Calculated properties

Formula	Case	Theory	Remark	Result
amorphous In-Ga oxide (In:Ga = 1:5)	O atom (bonded to 1 In and 2 Ga; 3.32 Å from the defect) at interstitial H (charge -1; as a hydroxyl; nearest metals Ga at 2.6 Å, Ga at 2.7 Å, Ga at 2.8 Å, Ga at 2.9 Å and Ga at 3.0 Å)	HSE06 on r2SCAN geometries	such values missed their lab check; a learned potential made the glass; metals trap two of the electrons, and in HSE06 such forms are almost never as stable as charge +1; includes a lasting rearrangement of the glass	¹⁷O QCC (C_Q) 3.69 MHz
amorphous phase of In-Ga-Zn-O with 3:2:1 cation stoichiometry	O atom (bonded to 1 In and 2 Ga; 3.45 Å from the defect) at an O vacancy (charge +2; the missing O was bonded to 3 In and 1 Ga; nearest metals In at 2.3 Å, In at 2.4 Å, Ga at 2.4 Å, In at 2.5 Å and Ga at 3.7 Å)	LAK on r2SCAN geometries	such values missed their lab check; a learned potential made the glass; the sign means little, as η is near 1	¹⁷O QCC (C_Q) 3.62 MHz
amorphous In-Ga-Zn oxide (In:Ga:Zn = 1:4:1)	O atom (bonded to 1 In, 1 Ga and 1 Zn; 2.98 Å from the defect) at an O vacancy holding one H (charge -1; as H on metal; the missing O was bonded to 1 In, 1 Ga and 1 Zn; nearest metals Ga at 1.5 Å, In at 1.8 Å, Zn at 2.3 Å, In at 3.4 Å and Ga at 3.6 Å)	HSE06 on r2SCAN geometries	such values missed their lab check; a learned potential made the glass; metals trap two of the electrons, and in HSE06 such forms are almost never as stable as charge +1	¹⁷O QCC (C_Q) 5.08 MHz
amorphous In-Ga-Zn oxide (In:Ga:Zn = 1:1:2)	O atom (bonded to 1 Ga and 2 Zn; 2.97 Å from the defect) at an O vacancy (charge +2; the missing O was bonded to 1 Ga and 2 Zn; nearest metals Zn at 2.4 Å, Zn at 2.5 Å, Ga at 3.0 Å, Zn at 3.1 Å and Ga at 3.3 Å)	r2SCAN meta-GGA	such values missed their lab check; a learned potential made the glass	¹⁷O QCC (C_Q) 4.56 MHz; asymmetry parameter η of the electric field gradient tensor 0.28
amorphous In-Ga-Zn oxide (In:Ga:Zn = 2:3:1)	O atom (bonded to 1 In, 2 Ga and 1 Zn at 1.98 to 2.45 Å), defect-free, quenched sample 6	r2SCAN with semicore states	such values missed their lab check; a learned potential made the glass	¹⁷O QCC (C_Q) -1.49 MHz
non-crystalline InGaZnO4 formed by cooling at 3 kelvin per picosecond	O atom (bonded to 2 In and 2 Ga; 3.37 Å from the defect) at an O vacancy holding two H (charge 0; as two H on metals; the missing O was bonded to 2 In and 2 Zn; nearest metals In at 2.0 Å, Zn at 2.0 Å, Zn at 2.2 Å, In at 2.7 Å and Ga at 3.3 Å)	r2SCAN meta-GGA	such values missed their lab check; a learned potential made the glass	¹⁷O QCC (C_Q) -1.95 MHz; asymmetry parameter η of the electric field gradient tensor 0.48
amorphous In-Ga-Zn oxide (In:Ga:Zn = 2:1:3)	O atom (bonded to 1 In and 3 Zn; 3.06 Å from the defect) at interstitial H (charge -1; as a hydroxyl; nearest metals Zn at 2.2 Å, In at 2.4 Å, In at 2.6 Å, Zn at 2.7 Å and Zn at 2.8 Å)	r2SCAN meta-GGA	such values missed their lab check; a learned potential made the glass; it may ionize in a larger cell; metals trap two of the electrons, and in HSE06 such forms are almost never as stable as charge +1	¹⁷O QCC (C_Q) -3.35 MHz; asymmetry parameter η of the electric field gradient tensor 0.30
In-Zn-O in the amorphous phase (In:Zn at. ratio 1:2)	O atom (bonded to 1 In and 3 Zn at 1.91 to 2.12 Å) (the lower in coupling of 2 such), defect-free, quenched sample 7	LAK on r2SCAN geometries	such values missed their lab check; a learned potential made the glass	¹⁷O QCC (C_Q) 2.75 MHz
amorphous Ga2O3 (a-Ga2O3)	O atom (neighbours Ga at 1.86 Å (which has 4 O), Ga at 1.87 Å (4 O), Ga at 1.92 Å (4 O); 2.36 Å from the defect) at an O vacancy (charge 0; the missing O was bonded to 3 Ga; nearest metals Ga at 1.6 Å, Ga at 1.8 Å, Ga at 2.1 Å, Ga at 3.1 Å and Ga at 3.3 Å)	HSE06 on r2SCAN geometries	such values missed their lab check; a learned potential made the glass	¹⁷O QCC (C_Q) 6.70 MHz; asymmetry parameter η of the electric field gradient tensor 0.44
Ga-Zn-O in the amorphous phase (Ga:Zn at. ratio 1:1)	O atom (bonded to 1 Ga and 3 Zn; 2.76 Å from the defect) at interstitial H (charge -1; as H on metal; nearest metals Zn at 1.7 Å, Zn at 1.7 Å, Zn at 2.8 Å, Zn at 3.1 Å and Ga at 3.2 Å)	HSE06 on r2SCAN geometries	such values missed their lab check; a learned potential made the glass; usually not the lowest form at this charge	¹⁷O QCC (C_Q) 3.23 MHz
In-Ga-O in the amorphous phase (In:Ga at. ratio 1:2)	O atom (bonded to 2 In and 1 Ga; 3.79 Å from the defect) at an O vacancy holding one H (charge -1; as H on metal; the missing O was bonded to 2 In and 2 Ga; nearest metals In at 1.8 Å, Ga at 2.0 Å, In at 2.1 Å, Ga at 2.5 Å and Ga at 3.7 Å)	HSE06 on r2SCAN geometries	such values missed their lab check; a learned potential made the glass; metals trap two of the electrons, and in HSE06 such forms are almost never as stable as charge +1	¹⁷O QCC (C_Q) 6.32 MHz
amorphous phase of In-Ga-Zn-O with 2:1:2 cation stoichiometry	O atom (bonded to 2 In and 1 Ga; to 1 In, 1 Ga and 1 Zn without the defect; 2.58 Å from the defect) at an O vacancy with one H 2.2 Å away (charge -1; as H on metal; the missing O was bonded to 2 In and 1 Zn; the metals nearest to the vacant site are Zn at 1.7 Å, In at 2.0 Å, In at 2.4 Å, Zn at 2.9 Å and Ga at 3.5 Å)	r2SCAN meta-GGA	such values missed their lab check; a learned potential made the glass; metals trap two of the electrons, and in HSE06 such forms are almost never as stable as charge +1	¹⁷O QCC (C_Q) 5.12 MHz; asymmetry parameter η of the electric field gradient tensor 0.21
amorphous In-Zn oxide (In:Zn = 2:1)	O atom (bonded to 1 In and 3 Zn at 1.94 to 2.30 Å), defect-free, quenched sample 6	r2SCAN with semicore states	such values missed their lab check; a learned potential made the glass	¹⁷O QCC (C_Q) -2.78 MHz
amorphous phase of In-Ga-Zn-O with 5:1:3 cation stoichiometry	O atom (bonded to 3 In and 1 Zn; 3.77 Å from the defect) at an O vacancy with one H 3.8 Å away (charge -1; as H on metal; the missing O was bonded to 1 Ga and 2 Zn; the metals nearest to the vacant site are In at 1.6 Å, In at 1.8 Å, Zn at 1.9 Å, Zn at 3.5 Å and In at 3.6 Å)	LAK on r2SCAN geometries	such values missed their lab check; a learned potential made the glass; it may ionize in a larger cell; metals trap two of the electrons, and in HSE06 such forms are almost never as stable as charge +1	¹⁷O QCC (C_Q) 1.12 MHz
In-Zn-O in the amorphous phase (In:Zn at. ratio 1:1)	O atom (bonded to 3 In and 1 Zn at 2.06 to 2.30 Å), defect-free, quenched sample 6	LAK on r2SCAN geometries	such values missed their lab check; a learned potential made the glass	¹⁷O QCC (C_Q) -1.76 MHz
In-Ga-O in the amorphous phase (In:Ga at. ratio 3:1)	O atom (of a hydroxyl; neighbours Ga at 1.97 Å (which has 4 O), In at 2.34 Å (5 O), In at 2.64 Å (6 O); H at 0.986 Å; 0.99 Å from the defect) at an O vacancy holding two H (charge +2; as one H on metal and a hydroxyl; the missing O was bonded to 2 In and 2 Ga; nearest metals Ga at 1.8 Å, In at 2.4 Å, Ga at 2.4 Å, In at 2.4 Å and Ga at 3.4 Å)	LAK on r2SCAN geometries	such values missed their lab check; a learned potential made the glass; the sign means little, as η is near 1	¹⁷O QCC (C_Q) -5.31 MHz; asymmetry parameter η of the electric field gradient tensor 0.90
amorphous phase of In-Ga-Zn-O with 3:1:1 cation stoichiometry	O atom (bonded to 2 In and 1 Ga at 1.81 to 2.15 Å), defect-free, quenched sample 5	r2SCAN with semicore states	such values missed their lab check; a learned potential made the glass	¹⁷O QCC (C_Q) 5.85 MHz
Ga-Zn-O in the amorphous phase (Ga:Zn at. ratio 2:1)	O atom (bonded to 2 Ga and 1 Zn at 1.84 to 2.04 Å), defect-free, quenched sample 8	LAK on r2SCAN geometries	such values missed their lab check; a learned potential made the glass	¹⁷O QCC (C_Q) 4.78 MHz
In-Ga-O in the amorphous phase (In:Ga at. ratio 2:1)	O atom (bonded to 3 In and 1 Ga; to 2 In and 1 Ga without the defect; 3.42 Å from the defect) at an O vacancy holding one H (charge -1; as H on metal; the missing O was bonded to 3 In and 1 Ga; nearest metals In at 1.9 Å, Ga at 2.1 Å, In at 2.1 Å, In at 2.6 Å and In at 3.3 Å)	HSE06 on r2SCAN geometries	such values missed their lab check; a learned potential made the glass; the structure isn't a minimum in HSE06; it may ionize in a larger cell; metals trap two of the electrons, and in HSE06 such forms are almost never as stable as charge +1	¹⁷O QCC (C_Q) 3.00 MHz
amorphous phase of In-Ga-Zn-O with 10:1:1 cation stoichiometry	O atom (bonded to 3 In and 1 Ga; 2.79 Å from the defect) at interstitial H (charge -1; as H on metal; nearest metals In at 1.8 Å, Ga at 2.3 Å, In at 2.9 Å, In at 2.9 Å and In at 3.7 Å)	LAK on r2SCAN geometries	such values missed their lab check; a learned potential made the glass; usually not the lowest form at this charge	¹⁷O QCC (C_Q) 4.81 MHz
amorphous Ga-Zn oxide (Ga:Zn = 5:1)	O atom (bonded to 2 Ga and 1 Zn; 3.10 Å from the defect) at an O vacancy (charge +2; the missing O was bonded to 2 Ga and 2 Zn; nearest metals Ga at 2.2 Å, Ga at 2.4 Å, Zn at 2.5 Å, Zn at 2.8 Å and Ga at 3.4 Å)	HSE06 on r2SCAN geometries	such values missed their lab check; a learned potential made the glass	¹⁷O QCC (C_Q) 5.30 MHz
amorphous In-Zn oxide (In:Zn = 1:5)	O atom (bonded to 4 Zn at 1.93 to 2.10 Å), defect-free, quenched sample 6	r2SCAN with semicore states	such values missed their lab check; a learned potential made the glass	¹⁷O QCC (C_Q) -2.51 MHz
amorphous phase of In-Ga-Zn-O with 1:3:6 cation stoichiometry	O atom (bonded to 3 Zn; to 1 In and 2 Zn without the defect; 2.44 Å from the defect) at an O vacancy (charge +2; the missing O was bonded to 1 In, 1 Ga and 2 Zn; nearest metals Ga at 2.2 Å, Zn at 2.2 Å, Zn at 2.3 Å, In at 2.5 Å and Zn at 2.9 Å)	LAK on r2SCAN geometries	such values missed their lab check; a learned potential made the glass	¹⁷O QCC (C_Q) 2.72 MHz
In-Zn-O in the amorphous phase (In:Zn at. ratio 5:1)	O atom (bonded to 2 In and 2 Zn; 2.52 Å from the defect) at an O vacancy with one H 3.4 Å away (charge -1; as H on metal; the missing O was bonded to 3 In and 1 Zn; the metals nearest to the vacant site are In at 1.7 Å, In at 2.0 Å, In at 2.4 Å, In at 2.5 Å and Zn at 3.7 Å)	LAK on r2SCAN geometries	such values missed their lab check; a learned potential made the glass; the structure isn't a minimum in HSE06; it may ionize in a larger cell; metals trap two of the electrons, and in HSE06 such forms are almost never as stable as charge +1	¹⁷O QCC (C_Q) -3.78 MHz
amorphous phase of In-Ga-Zn-O with 4:2:3 cation stoichiometry	O atom (bonded to 3 In and 1 Zn; 3.17 Å from the defect) at an O vacancy holding one H (charge -1; as H on metal; the missing O was bonded to 1 In, 1 Ga and 2 Zn; nearest metals Ga at 1.7 Å, Zn at 1.9 Å, Zn at 1.9 Å, In at 2.6 Å and Ga at 3.2 Å)	LAK on r2SCAN geometries	such values missed their lab check; a learned potential made the glass; metals trap two of the electrons, and in HSE06 such forms are almost never as stable as charge +1	¹⁷O QCC (C_Q) 2.91 MHz
amorphous In-Ga-Zn oxide (In:Ga:Zn = 5:1:6)	O atom (bonded to 2 In and 2 Zn; 2.09 Å from the defect) at an O vacancy with one H 3.7 Å away (charge -1; as H on metal; the missing O was bonded to 2 In and 2 Zn; the metals nearest to the vacant site are Zn at 1.8 Å, In at 2.0 Å, Zn at 2.3 Å, In at 2.7 Å and In at 3.4 Å)	r2SCAN meta-GGA	such values missed their lab check; a learned potential made the glass; it may ionize in a larger cell; metals trap two of the electrons, and in HSE06 such forms are almost never as stable as charge +1	¹⁷O QCC (C_Q) 2.69 MHz; asymmetry parameter η of the electric field gradient tensor 0.40
amorphous phase of In-Ga-Zn-O with 1:2:1 cation stoichiometry	O atom (bonded to 3 In and 1 Zn; 3.99 Å from the defect) at interstitial H (charge +1; as a hydroxyl; nearest metals Ga at 2.3 Å, Ga at 2.6 Å, In at 2.7 Å, Ga at 2.8 Å and In at 3.0 Å)	r2SCAN meta-GGA	such values missed their lab check; a learned potential made the glass	¹⁷O QCC (C_Q) 2.98 MHz; asymmetry parameter η of the electric field gradient tensor 0.57
amorphous In2O3 (a-In2O3)	O atom (bonded to 4 In at 2.16 to 2.24 Å), defect-free, quenched sample 5	r2SCAN with semicore states	such values missed their lab check; a learned potential made the glass	¹⁷O QCC (C_Q) 2.03 MHz
amorphous phase of In-Ga-Zn-O with 3:1:2 cation stoichiometry	O atom (neighbours Ga at 1.82 Å (which has 4 O), Zn at 2.00 Å (3 O), In at 2.11 Å (5 O), Zn at 2.24 Å (6 O); 2.41 Å from the defect) at an O vacancy holding one H (charge -1; as H on metal; the missing O was bonded to 1 In and 2 Zn; nearest metals Zn at 1.8 Å, In at 1.9 Å, Zn at 1.9 Å, In at 3.1 Å and Ga at 3.5 Å)	HSE06 on r2SCAN geometries	such values missed their lab check; a learned potential made the glass; it may ionize in a larger cell; metals trap two of the electrons, and in HSE06 such forms are almost never as stable as charge +1; the sign means little, as η is near 1	¹⁷O QCC (C_Q) 2.50 MHz; asymmetry parameter η of the electric field gradient tensor 0.86